| Compound | Space group | System | Theory | Remark | Result |
|---|---|---|---|---|---|
| Zn4Ni5Cr(110) slab | P4/mmm, #123 | 5.5 Å thick film | r²SCAN+rVV10 | doubtful: the cells may be in different spin or electronic states, so their differences needn't come from the stated change | density of states within about 0.2 eV of the Fermi level 0.560 states/eV per atom |
| In4CuAg2(001) slab | C2/m, #12 | 5.4 Å thick film | DFT-PBEsol | - | surface energy 0.72 J/m² |
| CeCuOTe | P4/nmm | (100) surface, 4.0 Å film | DFT-PBEsol | - | net magnetic moment 0.25 μB per atom |
| Cs2TiClBr5 | I4mm | (100) surface, 11.2 Å film | hybrid DFT (HSE06) | - | computed band gap 2.68 eV |
| Mg12Zn2AlGa | P4/mmm | - | DFT-PBEsol | - | formation energy -0.02 eV per atom |
| Zn2Ni2NbTi(11-20) slab | P-3m1, #164 | 8.5 Å thick film | r²SCAN+rVV10 | - | computed band gap 0.00 eV |
| Al3Cu2 | P-3m1, #164 | Ag_Al defect (11-fold site), substitution level 1/18 | hybrid DFT (HSE06) | - | density of states within about 0.4 eV of the Fermi level 0.217 states/eV per atom |
| TaCo2P2 | P-3m1 | As substituting for P, 1 in 12 | DFT-PBEsol | - | substitution energy 1.36 eV |